Computed values

## bare W(110), ordered monolayer of the phosphonic acid C18H39O3P (R-PO(OH)2 → RPO3* + H2, R = octadecyl)
r2SCAN+rVV10 on rev-vdW-DF2 geometries results
remark: not checked against measurements; a small difference, which magnifies errors
reaction energy per added molecule (on going from 3.54 to 4.04 per nm², negative if favourable): -5.2 eV
reaction energy per added molecule (on going from 4.04 to 4.72 per nm², negative if favourable): -5.5 eV

## a-InGaZnO (In:Ga:Zn = 1:1:2), O atom (neighbours Zn at 1.95 Å (which has 4 O), In at 2.18 Å (4 O), In at 2.19 Å (6 O), In at 2.23 Å (5 O); 2.85 Å from the defect) at an O vacancy (charge +1; the missing O was bonded to 2 In and 2 Zn; nearest metals Zn at 1.9 Å, In at 2.0 Å, In at 2.5 Å, Zn at 3.0 Å and Ga at 3.4 Å)
LAK on r2SCAN geometries results
remark: a learned potential made the glass; this form is never the stable one in HSE06
net s spin on the atom (in its PAW sphere): 0.006 electrons
net p spin on the atom (in its PAW sphere): 0.053 electrons

## dissociation of adsorbed AlH(acac) into adsorbed AlH and adsorbed acetylacetonate on the (111) surface of Cu, acac: acetylacetonate
harmonic transition-state theory on optB88-vdW//rev-vdW-DF2 results
remark: the same calculation in rev-vdW-DF2 missed its lab check on barriers
log10 of the forward rate constant in s⁻¹ (200 °C): -8.2
log10 of the forward rate constant in s⁻¹ (300 °C): -4.4
log10 of the forward rate constant in s⁻¹ (400 °C): -1.7
log10 of the backward rate constant in s⁻¹ (300 °C, per site at unit coverages): 12.2

## In-substituted wurtzite AlN (16.7% cation-site substitution), (0001) film at +2% biaxial strain, one quasi-random Al40In8N48 cell, single domain
r2SCAN+rVV10 results
remark: not checked against measurements
piezoelectric constant e33: 1.74 C/m²
piezoelectric constant e31: -0.48 C/m²
piezoelectric constant e15: -0.23 C/m²
piezoelectric constant e31,f of a clamped film: -1.06 C/m²

## IrCp(CO) adsorbed on Al/Ir-terminated IrAl(110)
rev-vdW-DF2 results
net Bader charge on the adsorbate: -0.88 e
work function change on adsorption (one adsorbate per 1.02 nm²): -0.87 eV
highest harmonic wavenumber of the adsorbate: 3164 cm-1

## low-density a-InGaZnO4 (ρ = 5.24 g/cm³), O atom (bonded to 1 In, 1 Ga and 1 Zn; 3.79 Å from the defect) at an O vacancy holding one H (charge -1; as H on metal; the missing O was bonded to 1 In, 1 Ga and 1 Zn; nearest metals Ga at 1.8 Å, Zn at 2.1 Å, In at 2.3 Å, Zn at 2.9 Å and Zn at 3.2 Å)
r²SCAN results
remark: such values missed their lab check; a learned potential made the glass; it may ionize in a larger cell; metals trap two of the electrons, and in HSE06 such forms are almost never as stable as charge +1
quadrupole coupling C_Q of ¹⁷O: -3.22 MHz
field-gradient asymmetry η: 0.66

## a-InGaZnO (In:Ga:Zn = 2:1:1), O atom (neighbours Zn at 1.93 Å (which has 4 O), In at 2.09 Å (4 O), In at 2.29 Å (5 O), Zn at 2.42 Å (5 O); 2.71 Å from the defect) at an O vacancy (charge +2; the missing O was bonded to 2 In and 1 Ga; nearest metals In at 2.2 Å, Ga at 2.7 Å, Zn at 2.7 Å, In at 2.7 Å and Zn at 3.0 Å), 1 eV broadening, energy scale calibrated to ZnO's measured peak
r2SCAN with half a core hole results
remark: such values missed their lab check; a learned potential made the glass
onset of the O K-edge absorption (where the cross-section reaches 0.25 Mb): 530.27 eV
centroid of the O K-edge absorption (over 528 to 548 eV): 538.17 eV
peak energy of the O K-edge absorption (1st of 5 peaks): 533.5 eV
peak energy of the O K-edge absorption (2nd of 5 peaks): 535.9 eV
peak energy of the O K-edge absorption (3rd of 5 peaks): 538.3 eV
peak energy of the O K-edge absorption (4th of 5 peaks): 541.0 eV

## fluorinated β-Ga2O3(010), with 11.6 F per nm², reaction Ga* + 3 F* + iPrOH(g) → Ga vacancy + GaF2(OiPr)(g) + HF(g) at a top Ga atom (originally bonded to 3 F and 2 O), 1.37 nm² cell
ωB97M-V//r2SCAN+rVV10 results
remark: r2SCAN+rVV10 missed its lab check on which materials etch; the surface is metastable, as it has a lower form
overall reaction energy per atom removed: 5.04 eV

## a-InGaZnO (In:Ga:Zn = 1:3:2), O atom (bonded to 1 In, 1 Ga and 1 Zn; 2.75 Å from the defect) at interstitial H (charge -1; as a hydroxyl; nearest metals Zn at 2.4 Å, Zn at 2.5 Å, Ga at 2.5 Å, Zn at 2.8 Å and In at 3.1 Å)
HSE06 on r2SCAN geometries results
remark: such values missed their lab check; a learned potential made the glass; metals trap two of the electrons, and in HSE06 such forms are almost never as stable as charge +1; includes a lasting rearrangement of the glass
quadrupole coupling C_Q of ¹⁷O: 5.28 MHz

## surface reaction cyclo[CCHCHCHCHCH]* → CHCHCHCHCCH* over the N/Ti-terminated (100) plane of TiN
r2SCAN+rVV10//rev-vdW-DF2 results
remark: the same calculation in rev-vdW-DF2 missed its lab check
activation barrier from the adsorbed reactant: 2.76 eV

## gas-phase dissociative electron attachment e⁻ + SiF3(NHMe) → SiF3⁻ + NHMe
r2SCAN-D4//ωB97X-D3(BJ) results
remark: not checked against measurements
thermochemical threshold energy at 0 K: 2.30 eV

## HCl on the fully Si–H terminated 4H-SiC(0001) surface, coverage 1.02 per nm², intact
ωB97M-V//r2SCAN+rVV10 results
remark: not checked against measurements
adsorption energy (negative if bound): -0.12 eV

## the reaction Al(CH3)3Cl* + CoCl* → Al(CH3)2Cl* + Co(CH3)Cl* on Al/Co-terminated CoAl(110)
harmonic transition-state theory on rev-vdW-DF2 results
remark: this method missed its lab check on barriers; the program warned about an electronic state; the path may rise further; only an estimate, as no saddle converged
log10 of the forward rate constant in s⁻¹ (200 °C, per site at unit coverages): 4.0
log10 of the forward rate constant in s⁻¹ (300 °C, per site at unit coverages): 5.4
log10 of the forward rate constant in s⁻¹ (400 °C, per site at unit coverages): 6.4
log10 of the backward rate constant in s⁻¹ (300 °C, per site at unit coverages): 1.8

## NaCl-type Al0.83Sc0.17N with La substituting 4.17% of the cations, stress-free, one quasi-random Al38Sc8La2N48 cell
r2SCAN+rVV10 results
remark: not checked against measurements
lattice constant a: 4.211 Å

## gas-phase electron-impact dissociative ionization e + GeH3(NH2) → GeH2(NH2)⁺ + H + 2e
r2SCAN-D4//ωB97X-D3(BJ) results
remark: not checked against measurements
thermochemical threshold energy at 0 K: 10.25 eV

## hydroxylated hexagonal La2O3(0001) slab with a surface OH concentration of 10.0 nm⁻², butanethiol adsorbed, 1.20 nm² cell
ωB97M-V//r2SCAN+rVV10 results
remark: not checked against measurements; includes a rearrangement of the surface; the slab has a lower form; the surface has many forms, and lower ones may exist
molecular adsorption energy (negative if bound): -0.74 eV

## gaseous Cr(PF3)5
ωB97M(2)//PBE0-D3(BJ) results
energy of the triplet relative to the singlet: 73.9 kJ/mol

## gaseous GeMe3(NH2)⁺, doublet, cation of: aminotrimethylgermane
ωB97X-D3(BJ) results
zero-point energy: 3.665 eV

## the aqueous equilibrium [SbF(OH)2(H2O)] ⇌ [SbF(OH)3]⁻ + H⁺
PBE0-D3(BJ)/SMD//B3LYP-D4 with no outer waters and a literature proton hydration energy results
remark: the same calculation in ωB97M-V/SMD missed its lab check; the method's mean absolute error on like measurements is 4.1 log units
pKa at 25 °C: 11.0

## Si-substituted Hf0.5Zr0.5O2 in the antipolar orthorhombic Pbca structure (6.25% of cation sites) with uncompensated vacancies on 3.12% of the O sublattice, stress-free, one quasi-random Hf15Zr15Si2O62 cell
GGA-PBEsol results
remark: not checked against measurements; the polar phase is strongly distorted
energy relative to the polar Pca21 phase: 22.9 meV per formula unit

## polar Pca2₁ phase of ZrO2 with 3.12 cat.% Sc and 3.12 cat.% Nb, stress-free, one quasi-random Zr30ScNbO64 cell, uniform polarization reversal with oxygen crossing the cation planes, through Pbcm
r2SCAN+rVV10 results
volume per cation site (at the transition state): 32.92 Å³
theoretical band gap (at the transition state): 3.77 eV

## free-standing (111) slab of polar orthorhombic (Pca21) HfO2 with 5 cation layers, polar axis c, with 3 HCl taken up on each face per 45 Å² cell
r2SCAN+rVV10 results
remark: not checked against measurements; includes the effect of the field from its faces' net charge
excess energy per surface area (mean of both faces, relative to the crystal and free HCl at 0 K): 0.136 J/m²
energy relative to the bulk monoclinic (P21/c) phase and free HCl at 0 K: 82.8 meV per cation
energy change from the bare film (per HCl taken up, negative if favorable): -1.521 eV

## gaseous WOBr4, 10 Pa in 100 Pa of N2
unimolecular rate theory on ωB97M-V//PBE0-D3(BJ) results
remark: this method missed its lab check on main-group rates
log10 of an upper bound on the total one-step unimolecular decomposition rate in s⁻¹ (100 °C): -7.7
log10 of an upper bound on the total one-step unimolecular decomposition rate in s⁻¹ (200 °C): -3.2
log10 of an upper bound on the total one-step unimolecular decomposition rate in s⁻¹ (300 °C): -0.5
log10 of an upper bound on the total one-step unimolecular decomposition rate in s⁻¹ (400 °C): 1.3
temperature at which an upper bound on the total one-step unimolecular decomposition rate reaches 0.01 s⁻¹: 240 °C

## gaseous Mn(nacnac)2, nacnac: N,N'-dimethyl-2,4-pentanediiminato
ωB97M-V//PBE0-D3(BJ) results
ground-state spin multiplicity: 6

## (100) surface of HfF4, reaction HfCl2* + 2 F* → Hf vacancy + HfF2Cl2(g) at a top Hf atom (originally bonded to 6 F), 1.52 nm² cell
HSE06-D3(BJ)//r2SCAN+rVV10 results
remark: not checked against measurements; a state may be metastable
desorption energy of the etch product: 3.06 eV

## zinc-blende GaAs, substitutional N impurity at the As site (NAs)
r²SCAN results
Bader charge of the N atom (defect charge 0): -1.48 e

## gas-phase reaction MoO2Br2 + SiH3N(CH3)2 → MoO2(N(CH3)2)Br + SiH3Br
transition-state theory with Eckart tunneling on PBE0-D3(BJ)//ωB97X-D3(BJ) results
remark: not checked against measurements
log10 of the rate constant in cm³ molecule⁻¹ s⁻¹ (100 °C, high-pressure limit): -19.8
log10 of the rate constant in cm³ molecule⁻¹ s⁻¹ (200 °C, high-pressure limit): -19.0
log10 of the rate constant in cm³ molecule⁻¹ s⁻¹ (300 °C, high-pressure limit): -18.5
log10 of the rate constant in cm³ molecule⁻¹ s⁻¹ (400 °C, high-pressure limit): -18.1

## gas-phase dissociation Si(nPr)Cl → Si(nPr) + Cl
B2GP-PLYP-D3(BJ)//ωB97X-D3(BJ) results
remark: not checked against measurements
bond dissociation energy at 0 K: 4.47 eV

## cyclo[C(CHC)CHCHCHCH] adsorbed on Ru(0001) precovered with 3.9 O per nm², 1.02 nm² cell
rev-vdW-DF2 results
remark: the layer rearranges into a higher form than its reference, and a lower one may exist
shortest bond from adsorbate C to surface Ru: 2.00 Å
longest C-C bond length within the adsorbate: 1.48 Å

## gas-phase reaction Hf(CH3O)3Cp + C6H5OH → Hf(OC6H5)(CH3O)3 + CpH, second reactant: a molecular model of a phenolic hydroxyl; surface modeled: an oxidised carbon mask, or a resist
ωB97M-V//ωB97X-D3(BJ) results
remark: not checked against measurements; part of the path wasn't followed, so the barrier may be higher
activation enthalpy at 298 K (from separated reactants, singlet path): 50.1 kJ/mol

## Si(110) slab with H atoms on the remaining surface sites, band of the antisymmetric Si-Cl stretch of Cl bonded to Si (2 modes per cell) at the reacting site after the step SiHCl3(g) → SiCl3* + H* (at two bonded surface atoms (bare Si and bare Si)), 1.3 nm² cell
GGA-PBEsol results
remark: not checked against measurements; the product may have lower forms; rough, from few k-points
infrared intensity (per cell, summed over both in-plane directions): 350 km/mol

## lone Rh atom on otherwise adsorbate-free θ-TaN(0001) with Ta as the outermost layer
RPBE results
remark: the same calculation in r2SCAN+rVV10 missed its lab check on barriers
hopping diffusion barrier in the easiest direction: 0.427 eV